Simulation summary

Na$_2$Li$_2$TiS$_2$O$_2$ (space group No. 12) | DFT-PBEsol | E$_f$: -1.69 eV per atom
Ba$_2$CaS$_3$ (space group No. 164) | OFR2 | E$_f$: -2.26 eV per atom
PdPt$_7$Sn (space group No. 44) | MACE-MPA-0 (machine-learned potential) | E$_f$: -0.17 eV per atom
Hf$_2$OsAl$_3$ (space group No. 194) | DFT-PBEsol | E$_f$: -0.56 eV per atom
CsTaI3 (space group P63/mmc) | PET-MAD-S 1.6 (machine-learned potential) | E$_f$: -0.85 eV per atom
Ru$_4$Co$_2$PdNi (space group No. 38) | DFT-PBEsol | E$_f$: 0.18 eV per atom
ZrHfSe$_2$Te$_2$ (space group No. 10) | rev-vdW-DF2 | E$_f$: -1.14 eV per atom
Ba2Mg2Sb3 (space group C2/m) | DFT-HSE06 | E$_f$: -0.99 eV per atom
Zr$_3$Al$_4$ (space group No. 71) | DFT-PBEsol | E$_f$: -0.48 eV per atom
MgSnAs$_2$ (space group No. 8) | DFT-PBEsol (remark: doubtful: it relaxed to a cell whose proportions differ from the given one's by over 8%) | E$_f$: -0.21 eV per atom
MgHfPtZn (space group No. 131) | r²SCAN+rVV10 | E$_f$: -0.63 eV per atom
AgNi$_3$Au$_3$In$_3$ (space group No. 156) | SevenNet-l3i5 (machine-learned potential) | E$_f$: -0.05 eV per atom
YScInN$_3$ (space group No. 44) | r²SCAN+rVV10 (remark: doubtful: it includes the strain energy of another functional's geometry) | E$_f$: -1.43 eV per atom
Mg$_6$SnSiNF (space group No. 216) | PET-MAD-S 1.6 (machine-learned potential) | E$_f$: -0.80 eV per atom
SnSeTe (space group P21/m) | rev-vdW-DF2 | E$_f$: -0.23 eV per atom
NbMo$_2$S$_3$Se$_3$ (space group No. 156) | SCAN+rVV10 (remark: doubtful: it includes the strain energy of another functional's geometry) | E$_f$: -0.91 eV per atom
GaAl$_4$B$_3$P$_8$ (space group No. 8) | DFT-r2SCAN | E$_f$: -0.37 eV per atom
Sc2Sn3N4 (space group P-3m1) | DFT-HSE06 (remark: doubtful: it includes the strain energy of another functional's geometry) | E$_f$: -0.58 eV per atom
MgAu$_2$Al (space group No. 225) | DFT-HSE06 | E$_f$: -0.49 eV per atom
La$_2$Si$_2$O$_7$ (space group No. 12) | MS1 | E$_f$: -3.32 eV per atom
HgInTeI (space group No. 156) | r²SCAN+D3(BJ) | E$_f$: -0.48 eV per atom
Cd$_2$Hg$_2$SSe$_3$ (space group No. 156) | WC | E$_f$: -0.39 eV per atom
Ca3FeN3 (space group Cmcm) | DFT-PBEsol | E$_f$: -0.88 eV per atom
Pd3In2Sn3 (space group R-3m) | PET-OMAD-S (machine-learned potential) | E$_f$: -0.20 eV per atom
YCo$_2$B$_2$ (space group No. 70) | DFT-HSE06 (remark: doubtful: it includes the strain energy of another functional's geometry) | E$_f$: -0.31 eV per atom
Ti$_5$C$_3$P$_2$ (space group No. 166) | r²SCAN+SOC | E$_f$: -1.15 eV per atom
TiRuNi$_3$Al$_3$ (space group No. 38) | SevenNet-l3i5 (machine-learned potential) | E$_f$: -0.68 eV per atom
NbMo2Te6 (space group P-6m2) | r²SCAN+rVV10 | E$_f$: -0.36 eV per atom
SiS$_2$ (space group No. 12) | rev-vdW-DF2 | E$_f$: -0.57 eV per atom [measured: SiS2 (Ibam): formation enthalpy = -250.6 kJ/mol (298 K)]
HfS2 (space group Pa-3) | rev-vdW-DF2 | E$_f$: -1.48 eV per atom
AgCu$_2$I$_4$ (space group No. 111) | optB86b-vdW (remark: doubtful: it includes the strain energy of another functional's geometry) | E$_f$: -0.44 eV per atom
SrPdTl (space group No. 189) | PET-OMat-S (machine-learned potential) | E$_f$: -0.55 eV per atom